According to rev-vdW-DF2, an ordered monolayer of the aminosilane C12H29NSi (O-H* + R-SiMe2(NMe2) → O-SiMe2R* + HNMe2, R = octyl) on α-quartz SiO2(10-10) with 7.6 vicinal silanols per nm² (2.55 molecules per nm², 2 per cell) (remark: this kind of calculation missed its lab check; such changes were mostly too negative) has a surface-dipole contribution to the work function change on coating (vacuum-level step, no band bending) of -1.09 eV.
According to r²SCAN on HSE06 geometries, Be on B's site next to a vacancy of N in h-BN [P63/mmc] (at the measured lattice, charge -1, spin 1/2, about C2v symmetry, nucleus: N with 3 B at 1.43 to 1.47 Å, 1.47 Å from the atom with the most spin, mean of 2 alike) has an e²Qq/h (¹⁴N) of 0.49 MHz and a Voronoi spin population of the atom of 0.003 electrons.
According to HSE06 on r²SCAN geometries, an O atom (bonded to 1 In and 2 Ga; 2.89 Å from the defect) at an O vacancy holding one H (charge -1; as H on metal; the missing O was bonded to 2 In, 1 Ga and 1 Zn; nearest metals Ga at 1.8 Å, In at 2.1 Å, In at 2.2 Å, Zn at 2.2 Å and In at 3.5 Å) in amorphous In-Ga-Zn oxide (In:Ga:Zn = 5:1:3) (remark: such values missed their lab check; a learned potential made the glass; it may ionize in a larger cell; metals trap two of the electrons, and in HSE06 such forms are almost never as stable as charge +1) has a ¹⁷O C_Q of 5.84 MHz.
According to r²SCAN+rVV10, a single zirconium adatom at an A-type step, with its square microfacet, on Ru(0001) (remark: this method missed its lab check on barriers; the slab's magnetism may be an artefact) has an E$_d$ on the upper terrace (hop mechanism) of 0.324 eV, a ledge diffusion barrier, hopping at the foot of the step of 0.561 eV, an interlayer hopping barrier E$_a$, upper step edge → lower terrace of 0.665 eV, a saddle-point energy for hopping down the step relative to the terrace-diffusion saddle point of 0.883 eV, an activation energy for step descent via the exchange mechanism, starting at the upper edge of 0.362 eV and a saddle-point energy for step descent by exchange relative to the terrace-diffusion saddle point of 0.580 eV.
According to r2SCAN, an O atom (bonded to 2 In and 3 Zn; 3.29 Å from the defect) at interstitial H (charge -1; as H on metal; nearest metals In at 1.9 Å, In at 2.0 Å, Zn at 2.8 Å, In at 2.9 Å and Zn at 3.1 Å) in amorphous In-Zn-O with In:Zn = 1:2 (remark: not checked against measurements; a learned potential made the glass; usually not the lowest form at this charge; without the cell's charged background, about 0.2 eV higher per unit of positive charge; with the core hole its sign may differ) has an initial-state ΔBE(O 1s) vs. the O mean in the defect-free film of -0.28 eV and a defect-induced initial-state shift in the O 1s binding energy of the same atom of -0.31 eV.
According to LDA, Mg-substituted polar orthorhombic Hf$_{0.75}$Zr$_{0.25}$O$_2$ with Mg on 3.12% of cation sites and 1.56% of the O sites vacant to compensate it (stress-free, one quasi-random Hf23Zr8MgO63 cell, single domain, axis 1 the long one and 3 along the polarization as counted from fluorite) (remark: not checked against measurements) has a C$_{44}$ of 87 GPa, a C$_{55}$ of 91 GPa and a C$_{66}$ of 128 GPa.
According to r2SCAN, aluminum at the coincidence-lattice interface between Ir(111) and the N-terminated (000$\bar{1}$) face of wurtzite-structure AlN (substituting on the most compressed Ir site, one solute atom per 0.77 nm², matched at 4:3 surface cells, rotated by 30°, AlN strained by 1% and 1%) (remark: not checked against measurements; an idealized interface, with no sites tried inside the AlN) has an energy of the segregated solute minus that of the solute on a substitutional site in bulk Ir of 0.31 eV.
At the rev-vdW-DF2 level, the fragmentation of surface-bound Al(C$_2$H$_5$)$_3$ into Al(C$_2$H$_5$)$_2$ and C$_2$H$_5$ adsorbates on Al-terminated Al$_3$Ta(110) after preadsorption of 7.2 × 10¹⁴ Cl atoms/cm² (1.4 nm² cell) (remark: the barrier may be far too high, as the path may not begin at the reactant's lowest pose; the surface itself rearranges; counts from the reactant's rearranged layer; the top may be too high, as its layer is in a higher form than the reactant's; may include a further rebuilding of the surface) shows an Al-C bond length in the transition state (breaking bond) of 3.10 Å, a TS imaginary mode frequency with a frozen slab (absolute value) of 56 1/cm, a net Bader charge of the adsorbate at the transition state of 0.15 e and a ZPE correction to the forward barrier of 0.06 eV.
According to HSE06-D3(BJ)//r²SCAN+rVV10, the etch step (*Si)SiCl3 + F(g) → *Si• + SiCl3F(g) (F• breaking the last Si-Si back bond; once the site has reacted with 2 Cl2) on mono-Cl-terminated Si(100)-(2×1) (one Cl bonded to each dimer atom) (1.18 nm² cell) (remark: not checked against measurements; includes the strain of a crowded layer) has a ΔE$_{rxn}$ (separated reactants → separated products) of -6.03 eV, an energy change from the separated reactants to the products as adsorbed, desorption not included of -6.42 eV and an E$_{des}$(product) of 0.39 eV.
At the B3LYP-D4/C-PCM level, aqueous GeH-Ge at a corner of a ten-atom cage cut from germanium and capped with H, as on a (111) face (before any attack on the bond shown by the dash) shows a distance between the central Ge and the leaving Ge of 2.441 Å.
At the DD-PBE0 on HSE06 geometries level, a calcium atom occupying an aluminum lattice site next to a silicon atom occupying an aluminum lattice site in corundum (Al$_2$O$_3$) (charge +2, spin 1, about C1 symmetry, nucleus: Ca with 6 O at 2.07 to 2.35 Å, part of the defect, 4.13 Å from the atom with the most spin) shows a ⁴³Ca quadrupolar coupling constant C$_Q$ of 4.12 MHz and a Voronoi spin population of the atom of 0.027 electrons.
At the B3LYP-D4/C-PCM level, the first intermediate in the aqueous cleavage of the Si-Ge bond of SiH2-Ge on an edge of a ten-atom cage cut from silicon and capped with H, as on a (100) face, with Si elsewhere (a cluster model of SiGe) by F⁻ (3 further explicit waters, etchant at 1 mol/L, associative path; at this point: adduct) shows a Si(central)–Ge(leaving) bond length of 2.557 Å, an internuclear separation R(Si–F) of the new bond of 1.884 Å and a ∠(new bond, bond to LG) of 174 °.
At the PBEsol on HSE06 geometries level, a chlorine atom occupying an oxygen lattice site next to a tantalum atom occupying a zirconium lattice site in m-ZrO$_2$ (charge +1, spin 1/2, on the O site with 3 Zr at a mean 2.09 Å, about C1 symmetry) shows a total spin population on the Cl atoms of 0.03 electrons, a total spin population on the O atoms of 0.28 electrons, a total spin population on the Ta atoms of 0.49 electrons and a total spin population on the Zr atoms of 0.20 electrons.
According to r²SCAN on r²SCAN+rVV10 geometries, a surface Ga atom (bonded to 3 N, and to O of the adsorbate; 0.1 Å below the adsorbate-free surface's top heavy atom) beside adsorbed atomic O on bare GaN(10-10) (coverage 1.01 per nm²) has an atoms-in-molecules (AIM) charge on Ga in the ground state of 1.64 e and a QTAIM charge of Ga in the presence of the core hole, including the hole's charge of 1.92 e.
At the r²SCAN+rVV10//rev-vdW-DF2 level, an atom of chlorine bound to the silicon-terminated (110) face of Mo$_3$Si already covered with 17.7 fluorine atoms per square nanometer (1.35 nm² cell) (remark: the same calculation in rev-vdW-DF2 missed its lab check on clean surfaces; the surface itself rearranges; the layer rearranges into a higher form than its reference, and a lower one may exist) shows an adsorption energy E$_{ads}$ (negative = bound) of -2.33 eV and an adsorption energy difference from the bare surface (positive if weaker) of 1.02 eV.
According to LAK on r²SCAN geometries, an In atom (with a share of the trapped electrons; neighbours O at 2.10, 2.14, 2.15 and 2.24 Å; nearest metal Zn at 2.85 Å; 4.5 Å from the defect) at interstitial H (charge -1; as a hydroxyl; nearest metals In at 2.6 Å, Zn at 2.6 Å, Zn at 2.6 Å, In at 2.7 Å and In at 2.8 Å) in amorphous In-Ga-Zn-O (In:Ga:Zn = 2:1:2) (remark: such values missed their lab check, which had only other elements; a learned potential made the glass; it may ionize in a larger cell; metals trap two of the electrons, and in HSE06 such forms are almost never as stable as charge +1) has a quadrupole coupling constant C_Q of ¹¹⁵In of 248 MHz and a quadrupolar asymmetry parameter η$_Q$ of 0.66.
At the r²SCAN+rVV10 level, polar orthorhombic (Pca21) ZrO2 with Nd on 6.25% of the cation sites and compensating vacancies on 1.56% of the O sites ((111) film at -2% biaxial strain, one quasi-random Zr30Nd2O63 cell, single domain, axis 1 the long one and 3 along the polarization as counted from fluorite) shows a clamped-ion elastic modulus C33 of 439 GPa.
According to r²SCAN+rVV10//rev-vdW-DF2, the conversion of surface-bound CH$_3$CH$_2$OH to surface-bound CH$_2$CH$_2$OH and one H adatom on Mo(110) with acac preadsorbed at an areal density of 2.3 nm⁻² (1.75 nm² cell, acac: acetylacetonate) (remark: the same calculation in rev-vdW-DF2 missed its lab check on clean surfaces' barriers; the layer has a lower arrangement that the search missed; any barrier to entering the layer is left out) has an E$_{TS}$ − E(gas-phase reactant) of -0.26 eV.
According to LAK on r²SCAN geometries, an O atom (bonded to 3 In and 1 Ga at 2.11 to 2.23 Å) in amorphous In-Ga-Zn-O (In:Ga:Zn = 3:2:1) (defect-free, quenched sample 7) (remark: such values missed their lab check; a learned potential made the glass) has a ¹⁷O C_Q of -2.85 MHz.
According to HSE06, a beryllium atom occupying a gallium lattice site next to an indium atom occupying a gallium lattice site in monoclinic Ga$_2$O$_3$ (charge +1, spin 1, on the Ga site with 4 O at a mean 1.84 Å and the Ga site with 6 O at a mean 2.00 Å, about C1 symmetry, nucleus: In with 6 O at 2.06 to 2.26 Å, part of the defect, 2.26 Å from the atom with the most spin) (remark: the isotropic part lacks core polarization) has an indium-115 isotropic HFC constant of -38.8 MHz and a ¹¹⁵In dipolar hyperfine coupling T (A∥ = A$_{iso}$ + 2T) of -0.77 MHz.
According to r2SCAN, the 12 O atoms (those within 4 Å of the defect) at an O vacancy (charge +2; the missing O was bonded to 3 Ga; nearest metals Ga at 2.0 Å, Ga at 2.1 Å, Ga at 2.7 Å, Ga at 2.9 Å and Ga at 3.3 Å) in amorphous Ga-Zn-O with Ga:Zn = 5:1 (remark: not checked against measurements; a learned potential made the glass; includes a lasting rearrangement of the glass; without the cell's charged background, about 0.2 eV higher per unit of positive charge) has an average defect-induced change in the initial-state O 1s binding energy of the same atoms of 0.09 eV.
According to rev-vdW-DF2 with spin-orbit coupling, a bilayer of MoSiGeN4 (N-Si-N-Mo-N-Ge-N from the bottom) in AbBcBbA BaAcAaB stacking (sites lettered from the bottom, anions in capitals) (remark: not checked against measurements) has a Γ-point valence band edge referenced to the upper vacuum level of -5.943 eV, a projected weight of the highest-energy valence band state on layer 1 from the bottom of 2 %, a projected weight of the highest-energy valence band state on layer 2 from the bottom of 98 %, an energy of the conduction band bottom at K with the top-side vacuum level set to zero of -5.195 eV, a layer-resolved CBM weight (layer 1, numbered bottom to top) of 100 % and a layer-resolved CBM weight (layer 2, numbered bottom to top) of 0.00 %.
At the HSE06 level, C_O in the TiN(001)/a-HfO$_2$/TiN(001) stack (2.3 Å from the electrode's outer plane at interface 1, at a site bonded to 2 Hf + 1 Ti, 8.6×10¹³ per cm²) (remark: one site in one model; includes another atom's leaving its site; includes a wider rearrangement of the stack; another form of the defect shifts it differently; only its sign was checked against measurements) shows a ΔΦ$_B$,n (> 0 when the effective work function increases) of 0.50 eV.
At the binary-encounter-Bethe (BEB) theory on Hartree-Fock orbitals with an ωB97M-V threshold level, gaseous Pt(CO)3(PMe3) (name: tricarbonyl(trimethylphosphine)platinum) (remark: not checked against measurements) shows a total cross section for ionization by electron impact at 8 eV of 0.0619 Å², a total cross section for ionization by electron impact at 10 eV of 0.619 Å², a total cross section for ionization by electron impact at 12 eV of 1.47 Å², a total cross section for ionization by electron impact at 15 eV of 3.19 Å², a total cross section for ionization by electron impact at 20 eV of 7.60 Å² and a total cross section for ionization by electron impact at 30 eV of 15.6 Å².
At the binary-encounter-Bethe (BEB) theory on Hartree-Fock orbitals with an ωB97M-V threshold level, gaseous CoCp(SMe2) (name: (cyclopentadienyl)(dimethyl sulfide)cobalt) (remark: not checked against measurements) shows a peak electron-impact total ionization cross section (TICS) of 23.7 Å² and an electron energy at the peak of the ionisation cross section of 79 eV.
According to r²SCAN ΔSCF on r²SCAN+rVV10 geometries, an F atom (bonded to Si of the surface) of reacted SiF4 (split into F3Si (on Ge) and F (on Si)) on p(2×2) asymmetric-dimer phase of clean Si$_{0.5}$Ge$_{0.5}$(100) (coverage 0.82 per nm²) (remark: not checked against measurements; one random arrangement of the alloy; other products may be lower) has a ΔBE(F 1s) vs. F bonded to Si in SiF$_4$(g) of -4.17 eV, a F 1s CLS in the initial-state approximation, relative to F bonded to Si in isolated SiF$_4$ molecules of -1.03 eV and a core-hole screening part of the F 1s CLS relative to F bonded to Si in an isolated SiF$_4$ molecule of -3.14 eV.
At the r²SCAN+rVV10//rev-vdW-DF2 level, the reaction Hf(HN(CH3)2)(N(CH3)2)3(NH)* → Hf(N(CH3)2)3(NH)* + HN(CH3)2* on Hf/N-terminated HfN(100) (remark: the same calculation in rev-vdW-DF2 missed its lab check; no saddle was found on the path) shows an activation energy along the proposed path, from the adsorbed reactant of 0.69 eV.
At the rev-vdW-DF2 level, the reaction Si3H8* → SiH3SiH2* + SiH3* on Si-terminated NbSi2(10-12) precovered with 13.7 Si per nm² (1.53 nm² cell) (remark: this method missed its lab check on clean surfaces' barriers; the layer has a lower arrangement that the search missed) shows an activation energy from the adsorbed reactant of 0.86 eV, a reverse barrier referenced to the products adsorbed separately of 1.90 eV and an E$_{TS}$ − E(gas-phase reactant) of 0.26 eV.
At the r²SCAN with half a core hole level, an O atom (neighbours Ga at 1.88 Å (which has 5 O), Zn at 1.95 Å (4 O), Zn at 2.00 Å (4 O), In at 2.42 Å (6 O)) in amorphous In-Ga-Zn-O (In:Ga:Zn = 1:4:1) (defect-free, quenched sample 3, 1 eV broadening, energy scale calibrated to ZnO's measured peak) (remark: not checked against measurements; a learned potential made the glass) shows a X-ray absorption cross-section σ at O K-edge peak 1 of 4 of 1.10 Mb, a σ$_{abs}$ at O K-edge peak 2 of 4 of 0.80 Mb, a σ$_{peak}$ (O K-edge XAS, peak 3 of 4) of 0.65 Mb and a cross section at the 4th of 4 maxima in the O K-edge XANES of 0.70 Mb.
According to RPBE, In diffusion in bulk Rh (remark: the same calculation in r2SCAN missed its lab check) has an E$_m$(In_Rh–V_Rh) of 1.74 eV.
According to RPBE//rev-vdW-DF2, CH3CHOH adsorbed on Ir(111) precovered with 1.9 hfac per nm² (1.61 nm² cell, hfac: hexafluoroacetylacetonate) (remark: the same calculation in rev-vdW-DF2 missed its lab check on clean surfaces) has a formation energy w.r.t. CH$_4$(g) + H$_2$O(g) + H$_2$(g) of 3.01 eV.
According to HSE06, a selenium atom occupying an arsenic lattice site next to a vacancy on the arsenic sublattice in GaAs (net spin 0 μB at charge +2 and 1 μB at charge +1) (remark: one charge is never the lowest (negative U); the pair isn't bound at some charges) has a mass-weighted lattice relaxation ΔQ between the +2 and +1 charge states of 8.01 amu^½ Å and a largest shift in atomic position between the relaxed +2 and +1 charge states of 0.66 Å.